Simulation summary

Sn₂S₃Se, two-dimensional crystal, same cell size and shape as Mo₂S₃Se by PBEsol -> mean distance to the nearest neighbour 2.493 Å, height between the outermost atoms 6.170 Å, mean distance from the Sn site to its 6 nearest neighbours 2.599 Å